Computed values

LDA run on Al5As3Se3 [Pm], neutral aluminum vacancy (next to 4 As), 33 atoms per supercell (remark: doubtful: the moment doesn't fit the electron count, so bands are partly filled on this k-mesh) finished: net spin magnetisation per cell = 0.648 μ_B, maximum local spin moment = 0.067 μ_B